Simulation summary

formula, symmetry, system, method, remark, result
tetragonal perovskite O3PbTi, -, "H at an interstitial site (H_i), Δμ_i = 0 for all elements, relative to the elemental phases", rev-vdW-DF2 with HSE06 band edges, a lower state may be missing; not checked against measurements, formation energy with Fermi level in mid gap 0.32 eV; most stable charge with Fermi level in mid gap 1 e
monoclinic O2Zr, -, "Ca substituting for Zr (CaZr), Δμ_i = 0 for all elements, relative to the elemental phases", DFT-HSE06, a hybrid suits this metal reservoir poorly; not checked against measurements, formation energy with Fermi level in mid gap 3.90 eV; most stable charge with Fermi level in mid gap -2 e; formation energy with Fermi level at valence band top (charge 0) 6.61 eV; formation energy with Fermi level at valence band top (charge -2) 9.17 eV
wurtzite CdSe, P63mc, "C on Se's site, in the growth that favours it most, with chemical potentials relative to the elements of 0 eV for C and -1.45 eV for Se", r2SCAN+rVV10 with HSE06 band edges, not checked against measurements, formation energy with Fermi level in mid gap 4.92 eV
cubic BN, -, "Cl at an interstitial site (Cl_i), Δμ_i = 0 for all elements, relative to the elemental phases", DFT-HSE06, a lower state may be missing; not checked against measurements, formation energy with Fermi level in mid gap 18.23 eV; most stable charge with Fermi level in mid gap 1 e; formation energy with Fermi level at valence band top (charge +1) 15.34 eV; formation energy with Fermi level at valence band top (charge 0) 18.76 eV